Computed values

Q: What does r²SCAN+U give for mullite-type Bi₂Fe₄O₉?
A: The conduction-band density-of-states effective mass is 24 mₑ, the electron effective density of states (Nc) at 300 K is 2.9e+21 cm^-3, the CB1–CB2 separation within the CBM spin channel is 0.00 eV, the hole effective mass is 2.8 mₑ, the valence band DOS mass is 2.2 mₑ and the VB effective density of states at 300 K is 8.3e+19 cm^-3.

Q: What does r²SCAN+U give for Li3 Mo1 O4 [Pmmn]?
A: The occupation n_4d per Mo atom is 3.6, the normalized first moment of the occupied Mo 4d projected density of states about the VBM is -5.22 eV, the occupation n_2p per O atom is 5.1 and the normalized first moment of the occupied O 2p projected density of states about the VBM is -4.07 eV.

Task: estimate the r2SCAN meta-GGA result for B4 Ba5 F2 O12 Zn2 [C2/c].
Answer: m*h,b 17 mₑ and hole effective mass at 6° from the c* axis 23 mₑ

Task: estimate the r2SCAN meta-GGA result for Ca1 Mg2 Zn9 [R3̄m].
Answer: width of the hyperbolic frequency range 0.00 eV and mean imaginary dielectric constant ε₂ due to interband transitions at wavelengths of 800 to 2500 nm 59